DFT results

CuGaGeTe4 (001) (I-4), terminated by 2 Te over CuGe, from the bulk band edges by HSE -> ionisation energy 5.2 eV
stumpflite (PtSb), V_Sb^{0}, antimony chemical potential at its upper limit by r²SCAN -> formation enthalpy 1.5 eV
Ti2InN0.5C0.5 (P6_3/mmc), statistically disordered mixed crystal by r²SCAN -> alloy mixing energy E_mix -16.9 meV atom⁻¹, interaction parameter of mixing Ω_mix -0.270 eV per shared site, D_calc 6.33 g/cm3, volume expansion relative to Vegard's rule 0.1 %
Li4TaNb3O12 (R3), Cr on Li's site, site 3a at 0 0 0.5 by r2SCAN with HSE06 band edges (remark: further charges may be stable) -> E(+2/+1) - E_VBM 4.28 eV, E_CBM - E(+2/+1) 0.75 eV
AgCu2NbSe4 (P-42m), substitutional vanadium impurity at the niobium site by r2SCAN+rVV10 with HSE06 band edges -> number of unpaired electrons in the 0 charge state 0.00, number of unpaired electrons in the -1 charge state 1
Mg3HgSe4 (Pmn2_1), Hg_Mg, site 2a: 0 0.17 0 by DD-RSH-CAM (remark: further charges may be stable) -> E(+2/0) - E_VBM 0.25 eV, E_CBM - E(+2/0) 3.04 eV
alpha-aluminum(III) oxide, Mg_Al–Zr_Al center by r²SCAN -> acceptor ionization energy (0/-1) 5.84 eV, E(-1/-2) - E_VBM 7.13 eV
CuAu2F8 (P2_1/c), V_F^{0}, 4e site (0.08, 0.73, 0.25), under F-rich conditions by r²SCAN -> formation enthalpy 2.5 eV
MgP2 (P4_32_12), Si_P, 8b site (0.2, 0.72, 0.44) by r2SCAN with HSE06 band edges -> zero-phonon line for hole capture in charge state -1 1.18 eV, reorganization energy for hole capture by the q = -1 defect 0.22 eV, avg. phonon energy (h⁺ capture at q = -1) 34 meV, lower bound to the Huang-Rhys S factor for hole capture at a centre in charge state -1 6.5, classical activation energy for non-radiative capture of a hole by the defect with charge -1 1.06 eV, luminescence band maximum for radiative capture of a hole by the defect with charge -1 0.96 eV
Mg3Fe4V6O24 (010) (P-1), terminated by O (out of FeO3) over FeO2 (out of FeO3) and V, from the bulk band edges by r2SCAN+U -> ionisation energy 7.7 eV
wurtzite aluminium nitride, O_i by HSE -> PL band width W(300 K) for electron capture by the +1 state 0.80 eV
hexagonal InGaO3 (P6_3/mmc), V_In, growth conditions giving the lowest defect formation energy by r2SCAN with HSE06 band edges -> formation energy ΔEf with the Fermi level at the center of the bandgap 6.29 eV